First-principles data

At the DFT (r2SCAN) level, Li₆Si₂O₇ (space group #113) shows a 1D u_rms(Li) at 298 K of 0.114 Å, a 1D u_rms(Si) at 298 K of 0.065 Å and a 1D u_rms(O) at 298 K of 0.094 Å. At the r2SCAN+U level, Co2InSnO6 (space group R3) shows a vib. free energy (50 K) of 69 meV per atom, a vib. free energy (100 K) of 68 meV per atom, a vib. free energy (200 K) of 60 meV per atom, a vib. free energy (298 K) of 45 meV per atom, a vib. free energy (600 K) of -35 meV per atom and a vib. free energy (1000 K) of -197 meV per atom. At the DFT (r2SCAN) level, Ag₃PdSc₃O₈ (space group #12) shows an average Ag vibrational frequency ωav of 105 cm⁻¹, an average Pd vibrational frequency ωav of 248 cm⁻¹, an average Sc vibrational frequency ωav of 271 cm⁻¹ and an average O vibrational frequency ωav of 443 cm⁻¹. According to DFT (r2SCAN), NiInCr₄S₈ (space group #216) (at 600 K) has a lattice thermal conductivity κL of 5.1 W/mK, a lattice thermal conductivity κl in the absence of isotopic disorder of 5.1 W/mK, a lattice thermal conductivity including grain-boundary scattering (100 nm grains) of 3.3 W/mK, a lattice component of thermal diffusivity of 2.3 mm²/s, a CV of 2.22 MJ/(m³ K) and a heat-capacity-weighted anharmonic phonon linewidth as a percentage of frequency of 1.7.